Simulation summary

Calculations on gaseous Ti(NMe2)2(OH)2⁺ (doublet, cation of: bis(dimethylamido)dihydroxotitanium) with ωB97X-D3(BJ) yield a O-Ti-O angle of 125 degrees.